First-principles data

We ran SevenNet-l3i5 (machine-learned potential) on CdZn3Se4 (space group Amm2) and found that its min. optical phonon freq. at Γ (imag. as negative) is 22.38 cm^-1.